tetragonal Ag$_{2}$Sc$_{3}$ (I4/mmm) / r2SCAN meta-GGA / electrons outside the atoms per formula unit: 0.27
tetragonal Zn$_{2}$Y$_{3}$ (P4/mmm) / r2SCAN meta-GGA / electrons outside the atoms per formula unit: 0.13
orthorhombic AgScLa$_{2}$ (Imm2) / r2SCAN meta-GGA / electrons outside the atoms per formula unit: 0.02
orthorhombic Bi$_{3}$Zr$_{13}$ (Amm2) / r2SCAN meta-GGA / electrons outside the atoms per formula unit: 0.20
rhombohedral Sc$_{8}$CO$_{3}$S$_{3}$ (R$\bar{3}$m) / r2SCAN meta-GGA / electrons outside the atoms per formula unit: 0.20
monoclinic Ca$_{6}$PN$_{2}$ (C2/m) / r2SCAN meta-GGA / electrons outside the atoms per formula unit: 0.72
tetragonal Ga$_{2}$InY$_{5}$ (I4/mcm) / r2SCAN meta-GGA / electrons outside the atoms per formula unit: 0.05
rhombohedral Pd$_{2}$Y$_{3}$ (R$\bar{3}$) / r2SCAN meta-GGA / electrons outside the atoms per formula unit: 0.05
orthorhombic Ni$_{2}$Y$_{7}$Se$_{2}$ (Imm2) / r2SCAN meta-GGA / electrons outside the atoms per formula unit: 0.14
trigonal Sn$_{3}$Sc$_{9}$N$_{2}$ (P$\bar{3}$m1) / r2SCAN meta-GGA / electrons outside the atoms per formula unit: 0.12